Computed values

- InGaZnO$_{4}$ with an amorphous structure, O atom (bonded to 1 In and 2 Ga at 1.84 to 2.12 Å), defect-free quenched configuration #8: r2SCAN with semicore states (remark: such values missed their lab check; a learned potential made the glass) C_Q (e²qQ/h) of ¹⁷O -4.03 MHz
- amorphous InZnO_x (In/Zn = 1/1), O atom (bonded to 3 In and 1 Zn; 3.72 Å from the defect) at interstitial H (charge +1; as a hydroxyl; nearest metals Zn at 2.5 Å, In at 2.6 Å, In at 2.6 Å, Zn at 2.6 Å and Zn at 2.9 Å): LAK on r2SCAN geometries (remark: such values missed their lab check; a learned potential made the glass; includes a lasting rearrangement of the glass) C_Q (e²qQ/h) of ¹⁷O 2.03 MHz